Calculated properties

Crystal; Symmetry; System; Method; Remark; Result
ordered Hg₀.₇₅Mg₀.₂₅S; Amm2, No. 38; -; PET-OMAD-S (machine-learned potential); -; "VRH shear modulus G 15.09 GPa; E_Hill 41.61 GPa; Hill-averaged Poisson ratio 0.379; polycrystalline P-wave velocity 3.487 km s⁻¹; polycrystalline transverse sound velocity 1.539 km s⁻¹; Debye temperature from elastic constants 177.9 K"
TaW4Ru4; I4/mmm; -; SevenNet-0 (machine-learned potential); -; "VRH shear modulus G 25.99 GPa; E_Hill 75.78 GPa; elastic modulus C11 340.5 GPa; elastic modulus C12 286.7 GPa; elastic modulus C13 295.4 GPa; elastic modulus C33 298.5 GPa"
Ta₇Co; Pm3̄, No. 200; -; SevenNet-0 (machine-learned potential); -; "VRH shear modulus G 45.97 GPa; E_Hill 128.3 GPa; elastic modulus C11 282.6 GPa; elastic modulus C12 166.9 GPa; elastic modulus C44 39.41 GPa; Hill-averaged Poisson ratio 0.396"
MgHg₃S₂Se₂; Fmm2, No. 42; -; PET-OMAD-S (machine-learned potential); -; "VRH shear modulus G 14.35 GPa; E_Hill 39.46 GPa; Hill-averaged Poisson ratio 0.376; polycrystalline P-wave velocity 3.276 km s⁻¹; polycrystalline transverse sound velocity 1.462 km s⁻¹; Debye temperature from elastic constants 165.3 K"
ScCoNiGe₂; I4̄m2, No. 119; -; SevenNet-0 (machine-learned potential); -; "VRH shear modulus G 26.38 GPa; E_Hill 74.24 GPa; elastic modulus C11 152.9 GPa; elastic modulus C12 110.3 GPa; elastic modulus C13 127.0 GPa; elastic modulus C33 180.6 GPa"
ScPb₂TaO₆; P2₁/c, No. 14; -; GGA-PBEsol; -; "VRH shear modulus G 67.86 GPa; E_Hill 179.5 GPa; relative energy E_rel (reference: Fm3̄m structure) -21.00 meV atom⁻¹; Hill-averaged Poisson ratio 0.323; polycrystalline P-wave velocity 5.287 km s⁻¹"
Ti3Co4; I4/mmm; -; PET-OMat-S (machine-learned potential); -; "VRH shear modulus G 64.17 GPa; E_Hill 167.8 GPa; elastic modulus C11 223.3 GPa; elastic modulus C12 122.1 GPa; elastic modulus C13 105.3 GPa; elastic modulus C33 203.1 GPa"
V₂Ta₄C₃N₃; P3m1, No. 156; -; PET-OMat-S (machine-learned potential); -; "VRH shear modulus G 176.3 GPa; E_Hill 445.7 GPa; elastic modulus C11 562.9 GPa; elastic modulus C12 180.0 GPa; elastic modulus C13 161.8 GPa; elastic modulus C33 711.9 GPa"
Co₃Ni₅; I4̄m2, No. 119; -; MACE-MPA-0 (machine-learned potential); -; "VRH shear modulus G 112.5 GPa; E_Hill 288.5 GPa; elastic modulus C11 320.7 GPa; elastic modulus C12 165.7 GPa; elastic modulus C13 173.5 GPa; elastic modulus C33 326.9 GPa"
2H-InAgO₂; P6₃/mmc, No. 194; -; r2SCAN meta-GGA; -; "VRH shear modulus G 31.65 GPa; E_Hill 87.66 GPa; elastic modulus C11 181.9 GPa; elastic modulus C12 75.00 GPa; elastic modulus C13 87.25 GPa"
Ti₂PtAl₃; Cmmm, No. 65; -; EAM (force field); doubtful: it relaxed to a cell whose proportions differ from the given one's by over 8%; "VRH shear modulus G 29.89 GPa; E_Hill 82.13 GPa; Hill-averaged Poisson ratio 0.374; polycrystalline P-wave velocity 4.873 km s⁻¹; polycrystalline transverse sound velocity 2.188 km s⁻¹; Debye temperature from elastic constants 288.8 K"
MnFe₄Co₁₅; P4/mmm, No. 123; -; PET-OMat-S (machine-learned potential); -; "VRH shear modulus G 77.95 GPa; E_Hill 198.0 GPa; elastic modulus C11 195.1 GPa; elastic modulus C12 116.1 GPa; elastic modulus C13 116.9 GPa; elastic modulus C33 200.7 GPa"
AuIn3P2Te2; P-4m2; -; r2SCAN meta-GGA; -; "VRH shear modulus G 22.12 GPa; E_Hill 58.84 GPa; elastic modulus C11 90.93 GPa; elastic modulus C12 32.98 GPa; elastic modulus C13 48.26 GPa; elastic modulus C33 78.68 GPa"
PbZn₂O₃; Immm, No. 71; at the lattice parameters of BaZn₂O₃; GGA-PBEsol; -; "VRH shear modulus G 38.67 GPa; E_Hill 103.9 GPa; Hill-averaged Poisson ratio 0.343; polycrystalline P-wave velocity 4.452 km s⁻¹; polycrystalline transverse sound velocity 2.176 km s⁻¹"
Mn₂Zn₂N; P4/mmm, No. 123; -; MACE-MPA-0 (machine-learned potential); -; "VRH shear modulus G 37.37 GPa; E_Hill 98.09 GPa; elastic modulus C11 107.1 GPa; elastic modulus C12 55.06 GPa; elastic modulus C13 66.94 GPa; elastic modulus C33 254.6 GPa"
Mo2W2S5Te3; P3m1; -; r2SCAN+rVV10; -; "VRH shear modulus G 38.64 GPa; E_Hill 93.29 GPa; elastic modulus C11 198.1 GPa; elastic modulus C12 42.29 GPa; elastic modulus C13 12.08 GPa; elastic modulus C33 52.72 GPa"
Fe₆In₂SnSb; P6̄m2, No. 187; -; SevenNet-0 (machine-learned potential); -; "VRH shear modulus G 25.51 GPa; E_Hill 70.54 GPa; elastic modulus C11 138.5 GPa; elastic modulus C12 109.2 GPa; elastic modulus C13 57.18 GPa; elastic modulus C33 176.6 GPa"
MgLa₂HfO₆; R3, No. 146; -; SevenNet-l3i5 (machine-learned potential); -; "VRH shear modulus G 64.39 GPa; E_Hill 161.2 GPa; elastic modulus C11 245.4 GPa; elastic modulus C12 116.2 GPa; elastic modulus C13 52.55 GPa; elastic modulus C33 125.8 GPa"
RhSeBr; P3m1, No. 156; at the lattice parameters of RhTeBr; r2SCAN+rVV10; -; "VRH shear modulus G 13.26 GPa; E_Hill 30.15 GPa; elastic modulus C11 88.58 GPa; elastic modulus C12 15.21 GPa; elastic modulus C13 0.84 GPa"
Sc2InO; R-3m; -; MACE-MPA-0 (machine-learned potential); -; "VRH shear modulus G 51.52 GPa; E_Hill 131.7 GPa; elastic modulus C11 182.2 GPa; elastic modulus C12 74.01 GPa; elastic modulus C13 57.27 GPa; elastic modulus C33 154.6 GPa"
NiInGaTe₄; I4̄, No. 82; -; MACE-MPA-0 (machine-learned potential); -; "VRH shear modulus G 12.99 GPa; E_Hill 34.04 GPa; elastic modulus C11 41.60 GPa; elastic modulus C12 28.12 GPa; elastic modulus C13 22.81 GPa; elastic modulus C33 39.68 GPa"
ScAgLi₂; Fm3̄m, No. 225; at the lattice parameters of ScAgZn₂; SevenNet-l3i5 (machine-learned potential); -; "VRH shear modulus G 9.90 GPa; E_Hill 27.77 GPa; elastic modulus C11 49.73 GPa; elastic modulus C12 46.47 GPa; elastic modulus C44 25.71 GPa; Hill-averaged Poisson ratio 0.403"
Cu₂MnCl₄; I4̄, No. 82; -; PET-OMat-S (machine-learned potential); -; "VRH shear modulus G 8.38 GPa; E_Hill 22.15 GPa; elastic modulus C11 26.92 GPa; elastic modulus C12 17.42 GPa; elastic modulus C13 17.50 GPa; elastic modulus C33 27.90 GPa"
Ir₃Fe₃Pd; Cmcm, No. 63; -; MACE-MPA-0 (machine-learned potential); -; "VRH shear modulus G 97.81 GPa; E_Hill 252.5 GPa; Hill-averaged Poisson ratio 0.291; polycrystalline P-wave velocity 4.764 km s⁻¹; polycrystalline transverse sound velocity 2.587 km s⁻¹; Debye temperature from elastic constants 358.2 K"
Na₂PbHfSe₄; P2/m, No. 10; -; PET-OMat-S (machine-learned potential); -; "VRH shear modulus G 21.61 GPa; E_Hill 53.95 GPa; Hill-averaged Poisson ratio 0.248; polycrystalline P-wave velocity 3.295 km s⁻¹; polycrystalline transverse sound velocity 1.907 km s⁻¹; Debye temperature from elastic constants 212.4 K"
Co7PdNi2; P3m1; -; SevenNet-l3i5 (machine-learned potential); -; "VRH shear modulus G 72.56 GPa; E_Hill 195.5 GPa; elastic modulus C11 329.1 GPa; elastic modulus C12 196.4 GPa; elastic modulus C13 125.5 GPa; elastic modulus C33 363.9 GPa"
Pd5Ni4; Immm; -; MEAM (force field); -; "VRH shear modulus G 61.69 GPa; E_Hill 166.9 GPa; Hill-averaged Poisson ratio 0.352; polycrystalline P-wave velocity 5.042 km s⁻¹; polycrystalline transverse sound velocity 2.407 km s⁻¹; Debye temperature from elastic constants 340.3 K"
Ru₅CoNi₂; I4/mmm, No. 139; -; PET-OMat-S (machine-learned potential); -; "VRH shear modulus G 129.2 GPa; E_Hill 330.8 GPa; elastic modulus C11 432.1 GPa; elastic modulus C12 133.1 GPa; elastic modulus C13 191.7 GPa; elastic modulus C33 361.5 GPa"
Ti₃Si; Pm3̄n, No. 223; at the lattice parameters of V₃Si; GGA-PBEsol; doubtful; "VRH shear modulus G 95.18 GPa; E_Hill 254.7 GPa; elastic modulus C12 173.7 GPa; Hill-averaged Poisson ratio 0.338; polycrystalline P-wave velocity 8.315 km s⁻¹; polycrystalline transverse sound velocity 4.115 km s⁻¹"
Hg₂SiS₄; I4̄2m, No. 121; -; GGA-PBEsol; -; "VRH shear modulus G 14.83 GPa; E_Hill 39.01 GPa; elastic modulus C11 46.06 GPa; elastic modulus C12 24.35 GPa; elastic modulus C13 32.13 GPa"
Zr₂V₄Mo₂Si₃Ge; C2, No. 5; -; PET-OMAD-S (machine-learned potential); -; "VRH shear modulus G 87.03 GPa; E_Hill 221.9 GPa; Hill-averaged Poisson ratio 0.275; polycrystalline P-wave velocity 6.411 km s⁻¹; polycrystalline transverse sound velocity 3.573 km s⁻¹; Debye temperature from elastic constants 481.1 K"
CaBi₂SnO₆; P6̄m2, No. 187; -; SevenNet-l3i5 (machine-learned potential); -; "VRH shear modulus G 32.72 GPa; E_Hill 89.32 GPa; elastic modulus C11 164.6 GPa; elastic modulus C12 109.4 GPa; elastic modulus C13 81.64 GPa; elastic modulus C33 133.8 GPa"